First-principles data

Ga in place of one Ni atom 5.0 Å below the Ni/Si-terminated NiSi(010) surface, axes b < a < c by RPBE on rescaled rev-vdW-DF2 geometries (remark: the same calculation in rev-vdW-DF2 missed its lab check on pure metals) → energy to replace one nickel atom with gallium, referred to gaseous GaH3 less 3/2 H2 and to ferromagnetic solid nickel 1.22 eV
substitutional Pd on the Ni site in amorphous Ni50Ta50, mean over sites by PBEsol on r2SCAN geometries (remark: not checked against measurements; a learned potential made the glass; only 2 sites gave a value) → E_sub (vs. bulk Pd and bulk Ni) 0.17 eV
Zr on one N site 2.1 Å below the TiN(100) surface, Zr relaxes off the site by RPBE on rescaled rev-vdW-DF2 geometries (remark: the same calculation in rev-vdW-DF2 missed its lab check on pure metals; metastable, as a structure with a displaced host atom lies over 1 eV lower) → substitution energy of Zr for N, Zr from solid Zr, N returned to gaseous NH3 minus 3/2 H2 10.62 eV, energy of segregation from the corresponding site 4.3 Å deep to this site (negative if favorable) 0.44 eV
single I dopant replacing a host atom 2.3 Å under the Ru(10-11) surface by r2SCAN+rVV10 on rescaled rev-vdW-DF2 geometries (remark: the same calculation in rev-vdW-DF2 missed its lab check on pure metals) → reaction energy for substituting I for Ru, consuming HI(g) and yielding ½ H2(g) and Ru(s) 4.08 eV, energy of segregation from the corresponding site 4.4 Å deep to this site (negative if favorable) 0.28 eV